Computed values

| formula | space group | functional | plasma frequency [eV] | rms electron group velocity at E$_{F}$ [×10⁵ m/s] | product of electrical resistivity ρ and carrier mean free path λ [×10⁻¹⁶ Ω m²] | minimum plasma frequency [eV] | maximum plasma energy ħω_p [eV] | ρ$_{0λ}$ along the best axis [×10⁻¹⁶ Ω m²] |
|---|---|---|---|---|---|---|---|---|
| Cu$_{4}$AgAu$_{5}$ | P4/mmm, no. 123 | r2SCAN meta-GGA | 8.20 | 11.8 | 8.88 | 7.76 | 8.41 | 8.14 |